dissociative (e,2e) reaction of gas-phase ZrHCl leading to neutral ZrH and the Cl⁺ ion; PBE0-D3(BJ)//ωB97X-D3(BJ) (remark: not checked against measurements; a ground state's spin is unsure); thermochemical reaction threshold ΔE(0 K): 18.12 eV
EtSH adsorbed on Si(100)-(2×1), with one Cl on each dimer atom, molecularly adsorbed at 0.85 per nm²; RPA+rSE@PBEsol//r2SCAN+rVV10 (remark: not checked against measurements); ΔE_ads (negative means binding): -0.27 eV
single In atom on free-standing graphene with a three-atom vacancy; r2SCAN+rVV10 (remark: not checked against measurements; leaving the opening costs more); through-plane migration barrier across the sheet from the deepest site: 0.81 eV
4H-carborundum, N_C-V_C complex, ground-state configuration in each charge state; DFT-r2SCAN (remark: not checked against measurements); ΔV_rel (q = +1, EF = EV): -4.4 Å³; relaxation volume for q = +1, EF at the CBM: -4.1 Å³; gradient of formation energy against tensile biaxial strain, (001) plane, charge +1, p-type limit (EF at VBM): 110 meV/%; minimum ∂E_form/∂ε over orientations, uniaxial tension along [100] with lateral relaxation, charge state +1, Fermi level at Ev: -10 meV/%; strain coefficient of the formation energy (tension positive) for uniaxial loading along [100] with free lateral relaxation, most positive over orientations, charge +1, Fermi level at EV: 131 meV/%
a-InGaZnO (In:Ga:Zn = 3:1:1), O atom (bonded to 4 In; 2.53 Å from the defect) at an O vacancy holding one H (charge -1; as H on metal; the missing O was bonded to 2 In and 1 Zn; nearest metals Ga at 1.1 Å, Zn at 1.8 Å, Zn at 2.0 Å, In at 3.3 Å and Zn at 3.4 Å); DFT-r2SCAN (remark: not checked against measurements; a learned potential made the glass; it may ionize in a larger cell; metals trap two of the electrons, and in HSE06 such forms are almost never as stable as charge +1; without the cell's charged background, about 0.2 eV higher per unit of positive charge; with the core hole its sign may differ); initial-state O 1s binding energy relative to the average for oxygen in the defect-free film: -0.02 eV; change in the atom's initial-state O 1s binding energy on introducing the defect: -0.17 eV
F-for-O substitution in amorphous In-Zn oxide with 1 In to every 3 Zn, EF at the conduction band edge, referenced to half the total energies of F2 and O2; HISS (remark: a learned potential made the glass; not checked against measurements; the sites that gave a value needn't be typical; some sites trap no further electrons; some of its traps are shallow in r2SCAN, and may ionise in a larger cell); σ of the defect formation energy E^f over all sampled sites for q = -1: 0.76 eV
a-InGaZnO4 cooled at a rate of 270 × 10¹² K/s, O atom (bonded to 2 In and 2 Ga; 3.32 Å from the defect) at an O vacancy (charge 0; the missing O was bonded to 2 In and 1 Zn; nearest metals Zn at 1.7 Å, In at 1.8 Å, In at 2.3 Å, Ga at 3.2 Å and Ga at 3.2 Å); DFT-r2SCAN (remark: not checked against measurements; a learned potential made the glass; with the core hole its sign may differ); initial-state O 1s binding energy relative to the average for oxygen in the defect-free film: 0.44 eV; change in the atom's initial-state O 1s binding energy on introducing the defect: -0.01 eV
CH3NCH adsorbed on Al-terminated θ-CuAl2(001); RPBE//rev-vdW-DF2 (remark: the same calculation in rev-vdW-DF2 missed its lab check); formation energy taking CH4(g), NH3(g) and H2(g) as reference states: 2.45 eV
the Σ5 (001) twist grain boundary in bcc Ta; DFT-PBEsol (remark: the same calculation in r2SCAN missed its lab check); grain boundary energy: 1.314 J/m²
elementary step AlH2Cl* → AlHCl* + H* at the Al/Co-terminated (110) surface of CoAl; RPBE//rev-vdW-DF2; activation barrier relative to the adsorbed reactant: 0.00 eV; apparent activation energy relative to the gas-phase reactant: -2.95 eV
amorphous Al2O3 with 7.2 OH per nm², reaction O-H* + MoCl5 → O-MoCl4* + HCl at a full inhibitor layer of ethanol (bound by EtOH + OH* → C2H5O* + H2O; 5.4 per nm²), less one molecule per cell,, 1.11 nm² cell, gas at 10 Pa; transition-state theory on rev-vdW-DF2//r2SCAN+rVV10 (remark: not checked against measurements; from a constrained structure, not a true saddle; one patch of a glass that a learned potential made; the slab has a lower form; with estimated vibrations); log10(k/s⁻¹) from the adsorbed state at 400 °C: -0.2
parallel-plate capacitor of wurtzite-type AlN(0001) with both Ni(110) plates grounded, 8 cation planes thick, fcc Ni strained to fit the film, abrupt single-domain model, at the interface that the polarization points toward; r2SCAN+rVV10 (remark: not checked against measurements); Al(film)–Ni(electrode) contacts per unit interface area: 24.0 per nm²; closest Al(film)···Ni(electrode) contact: 2.31 Å; average Al–Ni contact length (Al in the film, Ni in the electrode): 2.58 Å
conversion of the ring species cyclo[C(CHCH)CHCHCHCH]* to cyclo[C(CHC)CHCHCHCH]* with release of H* onto Rh(111); harmonic transition-state theory on optB88-vdW//rev-vdW-DF2 (remark: the same calculation in rev-vdW-DF2 missed its lab check on barriers); log10 k_fwd (s⁻¹) at 200 °C: 7.8; log10 k_fwd (s⁻¹) at 300 °C: 8.8; log10 k_fwd (s⁻¹) at 400 °C: 9.4; log10 of the backward rate constant in site⁻¹ s⁻¹ at 300 °C and unit coverages: 8.2
Si–Cl bond cleavage in SiH3-Cl by HF in aqueous solution, explicit solvation by 3 further H2O, 1 mol dm⁻³ etchant, by an associative mechanism; ωB97M-V/SMD//B3LYP-D4 (remark: this method missed its lab check); E_elec(RC) rel. to isolated reactants: -16.3 kJ mol⁻¹; electronic energy ΔE of transition state 1 (2 hydrogen transfers and Si–F bond formation) referenced to the free reactants: -14.7 kJ mol⁻¹; E_elec rel. to isolated reactants (INT, adduct): -37.9 kJ mol⁻¹; electronic energy of the post-reaction complex with respect to the separated reactants: -57.8 kJ mol⁻¹
monoclinic (P21/c) Hf0.5Zr0.5O2 with Sm on 6.25% of the cation sites and compensating vacancies on 1.56% of the O sites, stress-free, one quasi-random Hf15Zr15Sm2O63 cell; r2SCAN+rVV10 (remark: not checked against measurements); relative energy with respect to the ferroelectric Pca2_1 phase: -20.6 meV per formula unit
isolated neutral Be–Pd diatomic system, lowest-energy electronic state found; scalar-relativistic r2SCAN; energy gap between the two lowest electronic configurations found at 0.7 Å: 0.53 eV; energy gap between the two lowest electronic configurations found at 0.8 Å: 0.51 eV; energy gap between the two lowest electronic configurations found at 0.9 Å: 0.79 eV
freestanding (001)-oriented ZrO2 thin film 6 cation layers thick, cut from the ferroelectric orthorhombic Pca2_1 phase, polarization axis c, -1.5% applied biaxial strain, 1 OH⁻ bound to the positively poled surface and as many H⁺ to the negatively poled one per 26 Å² cell; HSE06 on r2SCAN+rVV10 geometries (remark: not checked against measurements); surface energy per unit area (mean of both faces, relative to the equally strained crystal and free H2O at 0 K): 1.18 J/m²; energy relative to the bulk monoclinic (P21/c) phase without strain and free H2O at 0 K: 399.7 meV per cation; energy of the corresponding bulk at the same strain with respect to unstrained monoclinic (P21/c) bulk: 81.1 meV per cation
cleavage of the WSCl–Cl bond in gas-phase WSCl2; CCSD(T)//ωB97X-D3(BJ) (remark: not checked against measurements; a ground state's spin is unsure); bond strength (BDE, 0 K): 4.46 eV
gas-phase reaction Al(OtBu)3 + H2S → Al(OtBu)2(SH) + tBuOH; r2SCAN-D4//PBE0-D3(BJ) (remark: not checked against measurements; the saddle lies below the separated products; the reactants first form a complex; the barrier from the reactants' complex may be much higher); ΔH‡ (298 K), one step, relative to separated reactants: -40.6 kJ mol⁻¹
aqueous cleavage of the Si-O bond of Si(OPO(OH)2)(OSiH3)2-OSiH3 (a cluster model of SiO2) by water, in neat water with 3 additional explicit waters, associative route; ωB97M-V/C-PCM//B3LYP-D4 (remark: this method missed its lab check); ΔG(TS4) vs. separated reactants (Si–O cleavage, 25 °C): 45.0 kJ mol⁻¹; G(product complex) − G(separated reactants) at 25 °C: 3.4 kJ mol⁻¹
wurtzite aluminium nitride, Sc_Al, charge 0, atom: Al with 4 N at 1.89 to 1.93 Å, 4.9 Å from the defect; DFT-r2SCAN; ground-state q_Bader(Al): 2.40 e; change in Al Bader charge relative to the perfect crystal: 0.00 e
individual Cu adatom on Ir(111) in the presence of 0.25 ML of coadsorbed Cl; RPBE (remark: the same calculation in r2SCAN+rVV10 missed its lab check on metal adatoms; the adatom is metastable, as it's lower once it enters or rearranges the surface; the added element's arrangement is assumed); atomic adsorption energy with respect to the isolated atom (negative means binding): -3.384 eV
the gas-phase ligand exchange AlF3 + AlCl3 → AlClF2 + AlCl2F; ωB97X-D3(BJ); length of the new aluminum–chlorine bond in the first reaction product: 2.06 Å; Al-Cl Mayer BO (bond formed, product 1): 1.27; q_Hirshfeld(Al) in product 1: 0.75 e; r_Al–F (new bond in product 2): 1.64 Å; Al-F Mayer BO (bond formed, product 2): 1.15; Hirshfeld charge at the Al center of the second product: 0.64 e
gaseous TeCl(OMe), name: chloro(methoxo)tellurium; B2GP-PLYP-D3(BJ)//ωB97X-D3(BJ) (remark: not checked against measurements); VIE: 8.48 eV; adiabatic ionization potential: 8.27 eV; vertical EA: 0.39 eV; adiabatic electron affinity (AEA): 1.95 eV; vertical detachment energy of the anion: 3.20 eV
a-InGaZnO (In:Ga:Zn = 1:3:6), nearest metal to an H on metal at interstitial H (charge -1); r2SCAN ΔSCF (remark: not checked against measurements; a learned potential made the glass; some sites include a lasting rearrangement of the glass; most sites probably have a lower form); 1σ of the Ga 2p CLS (N = 7 sites with Ga as that atom): 0.24 eV; 1σ of the Zn 2p CLS (N = 9 sites with Zn as that atom): 0.27 eV
conversion of *cyclo[C(CH2CH3)CHCH(O)CHCH] to *EtCp and *O on the (10-11) facet of Ru; harmonic transition-state theory on RPBE//rev-vdW-DF2; log10 k_fwd (s⁻¹) at 200 °C: 10.7; log10 k_fwd (s⁻¹) at 300 °C: 11.2; log10 k_fwd (s⁻¹) at 400 °C: 11.6; log10 of the backward rate constant in site⁻¹ s⁻¹ at 300 °C and unit coverages: 0.4
amorphous Ga-Zn oxide (Ga:Zn = 5:1), O atom (bonded to 2 Ga and 1 Zn; 3.84 Å from the defect) at interstitial H (charge +1; as a hydroxyl; nearest metals Ga at 2.5 Å, Ga at 2.5 Å, Zn at 2.5 Å, Zn at 2.5 Å and Ga at 2.6 Å); DFT-r2SCAN (remark: such values missed their lab check; a learned potential made the glass; includes a lasting rearrangement of the glass); ¹⁷O quadrupolar coupling constant C_Q: 4.86 MHz; electric field gradient asymmetry parameter: 0.27
amorphous In-Ga-Zn oxide (In:Ga:Zn = 3:1:2), H atom (of a hydroxyl; nearest O at 1.007 and 1.53 Å; its O has Zn at 2.01 Å (which has 5 O), Zn at 2.04 Å (4 O), Zn at 2.08 Å (5 O)) at interstitial H (charge +1; as a hydroxyl; nearest metals Zn at 2.3 Å, Zn at 2.3 Å, Zn at 2.5 Å, In at 2.6 Å and In at 2.7 Å); DFT-r2SCAN (remark: such values missed their lab check, which had only other elements; a learned potential made the glass); C_Q (e²qQ/h) of ²H: 0.170 MHz; electric field gradient asymmetry parameter: 0.06
gas-phase ion-pair formation e⁻ + Cu(NHMe) → Cu⁻ + NHMe⁺ (rearranged) + e⁻; B2GP-PLYP-D3(BJ)//ωB97X-D3(BJ) (remark: not checked against measurements); thermochemical reaction threshold ΔE(0 K): 7.07 eV
gas-phase reaction InMe2(OiPr) → InMe2(OH) + propene; PBE0-D3(BJ) (remark: not checked against measurements); HTS − H_reactants at 298 K, single step: 242.9 kJ mol⁻¹; molar entropy of activation for one step at 298 K and 1 bar: 7 J/(mol K)
Al(111) with Ta in a quarter of its top layer; r2SCAN+rVV10 (remark: the added element's arrangement is assumed); E_vac − EF: 4.21 eV
the gas-phase dissociative electron attachment e⁻ + SiBrI → SiI⁻ + Br; CCSD(T)//ωB97X-D3(BJ) (remark: not checked against measurements); thermochemical reaction threshold ΔE(0 K): 2.02 eV